CSi3 (P3m1); r²SCAN; formation energy 0.28 eV/atom
HfSnS4 (P3m1); PBE0; calculated widest gap near the Fermi level 2.731 eV; calculated gap between filled and empty levels 2.731 eV
rock-salt PbSe (Fm-3m); SCAN; longitudinal speed of sound in a polycrystal 3.395 km/s; transverse speed of sound in a polycrystal 1.916 km/s; elastic Debye temperature 206.2 K [expt.: longitudinal speed of sound = 3220 m/s (NaCl type), transverse speed of sound = 1750 m/s, or 1.75 km/s (300 K, ultrasonic pulse-echo), Debye temperature = 138 K (cubic, single crystal)]
HfZr2CN2 (I4mm), molybdenum-on-hafnium substitution, 1 of 5 replaced; PBE; lattice constant a 3.250 Å; lattice constant c 13.85 Å; mean distance from the doped site to its 6 nearest neighbours 2.329 Å; change in volume per atom -0.806 %
fluorite-type strontium dichloride(110) surface, d_slab = 7.3 Å; r²SCAN; surface energy 0.35 J/m2
HP3-silicon(IV) sulfide(110) surface, d_slab = 13.6 Å; HSEsol; electron affinity 4.09 eV
SiSn (Imm2); SCAN (remark: doubtful: it includes the strain energy of another functional's geometry); formation energy 0.25 eV/atom
GeBi2Te4 (R-3m), two-dimensional (2D) nanosheet, 2 layers thick; rVV10; cleavage energy 0.41 J/m2
CdTiCl6, two-dimensional (2D) nanosheet; HSE03; calculated band gap 3.16 eV
CdZnSnO4 (Imma); PBEsol; volume 12.6 Å³/atom
B1 rubidium chloride(001) surface, d_slab = 16.3 Å; LDA (remark: doubtful: it includes the strain energy of another functional's geometry); surface energy 0.18 J/m2
Al7GaTe4Se4, two-dimensional (2D) nanosheet; PBE0@PBE (remark: doubtful); ionization potential 5.90 eV